Calculated properties

At the DD-r2SCAN level, Pd(C) in cubic diamond (carbon) (in its lowest form at each charge) shows a one third of the trace of the isotropic elastic dipole tensor, Tr(P)/3, in the -1 charge state with the Fermi energy at the valence-band edge (positive if the defect expands the lattice) of 39.6 eV.

At the DD-r2SCAN level, Bi(Cd) in zinc-blende cadmium telluride [#216] (in its lowest form at each charge) (remark: not checked against measurements) shows a one third of the trace of the isotropic elastic dipole tensor, Tr(P)/3, in the +1 charge state with the Fermi energy at the valence-band edge (positive if the defect expands the lattice) of 6.1 eV.

At the DD-r2SCAN level, Y(Ga) in zinc-blende gallium arsenide (in its lowest form at each charge) shows a principal value of the isotropic elastic dipole tensor, P, for q = 0 (positive = expansive) of 9.9 eV.